Simulation summary

CrFeNi14 in #123, gold incorporated on the nickel sublattice (site 1 of 5), 1 in 28 by GGA-PBEsol → D(E) averaged from about 0.4 eV below to about 0.4 eV above EF 1.402 states/eV per atom, spin polarisation in the vicinity of the Fermi level -24.55 %, total magnetization of the cell 19.66 μB, largest atomic spin magnetic moment 2.838 μB
Ba2F5 in #72, selenium incorporated on the fluorine sublattice (site 2 of 3), 1 in 20 by GGA-PBEsol (remark: doubtful: the average over energy may be far from the value at the Fermi level itself, and can even change the other way) → D(E) averaged from about 0.4 eV below to about 0.4 eV above EF 0.101 states/eV per atom
ordered Sr2Si0.75Ge0.25O4 in #1 by r²SCAN → ΔE_mix vs. P21/c Sr2SiO4 and P21/c Sr2GeO4 3.022 meV/atom
WAs2 (tungsten diarsenide) in #36 by r²SCAN → cell length a 3.299 Å, cell length b 11.73 Å, unit-cell parameter c 5.308 Å, mass per unit volume 10.79 g/cm3, average nearest-neighbor distance 2.464 Å, minimum nearest-neighbour distance 2.401 Å
Ba2SrZn in #123, neutral strontium on the barium site, 32-atom cell by LDA → D(E) averaged from about 0.4 eV below to about 0.4 eV above EF 0.938 states/eV per atom
In2Sb4Te9 in #8 by MACE-MPA-0+D3(BJ) (machine-learned potential) → compression modulus 34 GPa
Ti2Rh9Cu in #123, neutral rhodium-site vacancy (site 4 of 4), 48-atom cell, from the pure elements by PET-MAD-S 1.6 (machine-learned potential) → energy of formation 1.95 eV
Au6ZnGa in #12 by N12 (remark: doubtful) → D(E) averaged from about 0.4 eV below to about 0.4 eV above EF 0.263 states/eV per atom
Fr2Ni3S4(110) surface in #69, 10.1 Å film by HISS → net spin moment 0.11 Bohr magnetons per atom
In3AlSb4 in C2/m by GGA-PBEsol → D(E) averaged from about 0.2 eV below to about 0.2 eV above EF 0.588 states/eV per atom
RuTlTeO6 in #149, neutral native oxygen interstitial, 27-atom cell by GGA-PBEsol → D(E) averaged from about 0.4 eV below to about 0.4 eV above EF 0.376 states/eV per atom, spin polarisation in the vicinity of the Fermi level -4.23 %, total magnetization of the cell 3.133 μB, largest atomic spin magnetic moment 0.964 μB
La5P4S(110) surface in #139, 11.9 Å film by HSE → calculated Eg 0.00 eV